Calculated properties

compound, symmetry, functional, result
Mg2CuAg, #123, r²SCAN, imaginary part of the interband dielectric function at 3 eV 4.2; imaginary part of the interband dielectric function at 5 eV 2.5
Ni2Pt6Au, #12, r²SCAN, Ni 3d PDOS per atom integrated over occupied states 8.6; occupied Ni 3d band center relative to the Fermi level -2.58 eV; Pt 5d PDOS per atom integrated over occupied states 9.0; occupied Pt 5d band center relative to the Fermi level -3.38 eV; Au 5d PDOS per atom integrated over occupied states 9.7; occupied Au 5d band center relative to the Fermi level -4.58 eV